Calculated properties

With MACE-MPA-0 (machine-learned potential), we obtain for the neutral Ge vacancy (V(Ge)) (site 1 of 4) in monoclinic RhNi3Ge4 (space group Pm) (relative to the pure elements, supercell of 32 atoms) an energy of formation of 1.94 eV.
With LDA, we obtain for neutral H in an interstitial position (H(i)) in trigonal NaBaGaF6 (space group P312) (relative to the pure elements, supercell of 27 atoms) (remark: doubtful: it includes the strain energy of another functional's geometry) an energy of formation of 2.24 eV.